- Ga2Al2PAs3 (space group P3m1), +2% uniaxial strain along [0001]: PBEsol reciprocal of the direction-averaged inverse hole effective mass 0.175 m_0, E(ε) − E(0) 3.882 meV atom⁻¹, uniaxial stress (tension positive) 2.802 GPa
- Ba2PbTeO6 (space group C2/m): r2SCAN reciprocal of the direction-averaged inverse hole effective mass 0.820 m_0
- K3BiAs6Se12 (space group P-3), +2% uniaxial strain along [1-100]: r2SCAN reciprocal of the direction-averaged inverse hole effective mass 1.360 m_0, E(ε) − E(0) 1.147 meV atom⁻¹, uniaxial stress (tension positive) 0.638 GPa
- Hg₃PbS₂Se₂ (space group Cmm2): MS2 reciprocal of the direction-averaged inverse hole effective mass 1.140 m_0, median optical excitation energy 3.434 eV